{"compound": "Cs2Rb2OAt2", "space_group": "I4/mmm", "method": "r2SCAN", "lattice parameter a [Å]": 5.748, "cell length c [Å]": 19.21, "volumetric mass density [g cm⁻³]": 4.565, "average nearest-neighbour interatomic distance [Å]": 3.123}
{"compound": "Na2Pd3O4", "space_group": "Immm", "system": "[001] axis strained uniaxially by +1%", "lab value": "unstrained Na2Pd3O4 (orthorhombic, Immm): density 6.5 g/cm³ (X-ray density, X-ray diffraction)", "method": "HSE06", "lattice parameter a [Å]": 3.038, "lattice constant b [Å]": 5.438, "cell length c [Å]": 13.41, "volumetric mass density [g cm⁻³]": 6.437, "average nearest-neighbour interatomic distance [Å]": 2.102, "minimum first-shell distance around Na [Å]": 2.353}
{"compound": "Hf3TiN4", "space_group": "Cmmm", "method": "r2SCAN", "lattice parameter a [Å]": 6.302, "lattice constant b [Å]": 8.930, "cell length c [Å]": 3.167, "volumetric mass density [g cm⁻³]": 11.91, "average nearest-neighbour interatomic distance [Å]": 2.226}
{"compound": "CsInSe2", "space_group": "C2/c", "method": "r2SCAN", "lattice parameter a [Å]": 8.302, "lattice constant b [Å]": 12.42, "cell length c [Å]": 6.662, "volumetric mass density [g cm⁻³]": 4.375, "average nearest-neighbour interatomic distance [Å]": 2.900, "β (conventional cell) [deg]": 116.3}
{"compound": "MgZn3Se3Te", "space_group": "Amm2", "method": "r2SCAN", "lattice parameter a [Å]": 4.137, "lattice constant b [Å]": 8.283, "cell length c [Å]": 11.71, "volumetric mass density [g cm⁻³]": 4.843, "average nearest-neighbour interatomic distance [Å]": 2.487, "minimum first-shell distance around Mg [Å]": 2.568}
{"compound": "ordered Cd0.75Hg0.25Te", "space_group": "R3m", "system": "[1-100] axis strained uniaxially by +2.25%", "method": "HSE06", "lattice parameter a [Å]": 4.710, "cell length c [Å]": 45.22, "volumetric mass density [g cm⁻³]": 6.109, "average nearest-neighbour interatomic distance [Å]": 2.846, "minimum first-shell distance around Te [Å]": 2.845, "longest center-to-vertex distance in the Te coordination polyhedron [Å]": 2.860}
{"compound": "ZnGeO3", "space_group": "Amm2", "system": "+1% uniaxial strain along [010]", "method": "r2SCAN", "lattice parameter a [Å]": 3.009, "lattice constant b [Å]": 5.636, "cell length c [Å]": 8.435, "volumetric mass density [g cm⁻³]": 4.319, "average nearest-neighbour interatomic distance [Å]": 1.804, "minimum first-shell distance around Zn [Å]": 2.019}
{"compound": "ordered AlP0.6As0.4", "space_group": "Imm2", "system": "P = 4 GPa", "method": "r2SCAN", "lattice parameter a [Å]": 3.872, "lattice constant b [Å]": 19.35, "cell length c [Å]": 5.470, "volumetric mass density [g cm⁻³]": 3.060, "average nearest-neighbour interatomic distance [Å]": 2.353, "minimum first-shell distance around As [Å]": 2.404}
{"compound": "ordered In0.5Ga0.5Te", "space_group": "P3m1", "system": "+1.2% isotropic strain within the (0001) plane", "method": "r²SCAN+D3(BJ)", "lattice parameter a [Å]": 4.239, "cell length c [Å]": 17.27, "volumetric mass density [g cm⁻³]": 5.434, "average nearest-neighbour interatomic distance [Å]": 2.691, "minimum first-shell distance around Te [Å]": 2.720, "longest center-to-vertex distance in the Te coordination polyhedron [Å]": 2.825}
{"compound": "Sc3In2Al2N7", "space_group": "R-3m", "system": "+2% isotropic strain within the (0001) plane", "method": "HSE06", "lattice parameter a [Å]": 3.181, "cell length c [Å]": 53.17, "volumetric mass density [g cm⁻³]": 5.521, "average nearest-neighbour interatomic distance [Å]": 2.211, "minimum first-shell distance around In [Å]": 2.287, "longest center-to-vertex distance in the In coordination polyhedron [Å]": 2.311}
{"compound": "Ca2N2F", "space_group": "C2/c", "system": "+2% biaxial strain in the (001) plane", "method": "r2SCAN", "lattice parameter a [Å]": 12.73, "lattice constant b [Å]": 4.150, "cell length c [Å]": 6.080, "volumetric mass density [g cm⁻³]": 2.782, "average nearest-neighbour interatomic distance [Å]": 1.923, "minimum first-shell distance around N [Å]": 1.330}
{"compound": "La2MgZnN", "space_group": "P4/mmm", "system": "P = 4.5 GPa", "method": "PBEsol", "lattice parameter a [Å]": 5.011, "cell length c [Å]": 4.125, "volumetric mass density [g cm⁻³]": 6.117, "average nearest-neighbour interatomic distance [Å]": 2.476, "minimum first-shell distance around Mg [Å]": 2.063, "longest center-to-vertex distance in the Mg coordination polyhedron [Å]": 2.063}
{"compound": "Pb2Sn4Se5Te", "space_group": "P3m1", "method": "r2SCAN", "lattice parameter a [Å]": 4.327, "cell length c [Å]": 21.51, "volumetric mass density [g cm⁻³]": 6.720, "average nearest-neighbour interatomic distance [Å]": 2.973}
{"compound": "SnGeSeTe", "space_group": "P21/m", "system": "[010] axis strained uniaxially by +1%", "method": "r²SCAN+rVV10", "lattice parameter a [Å]": 4.787, "lattice constant b [Å]": 4.136, "cell length c [Å]": 11.41, "volumetric mass density [g cm⁻³]": 5.849, "average nearest-neighbour interatomic distance [Å]": 2.696, "minimum first-shell distance around Te [Å]": 2.783}
{"compound": "stannite Cu2HgSiTe4", "space_group": "I-42m", "system": "+2% isotropic strain within the (110) plane", "lab value": "unstrained Cu2HgSiTe4 (stannite, I-42m): a = 6.092, c = 11.831 Å (300 K), density 6.551 g/cm³ (300 K, X-ray)", "method": "r2SCAN", "lattice parameter a [Å]": 6.171, "cell length c [Å]": 12.08, "volumetric mass density [g cm⁻³]": 6.259, "average nearest-neighbour interatomic distance [Å]": 2.612, "minimum first-shell distance around Hg [Å]": 2.857, "longest center-to-vertex distance in the Hg coordination polyhedron [Å]": 2.887}
{"compound": "FeRuRhGe", "space_group": "F-43m", "method": "PBEsol", "lattice parameter a [Å]": 5.940, "volumetric mass density [g cm⁻³]": 10.54, "average nearest-neighbour interatomic distance [Å]": 2.572}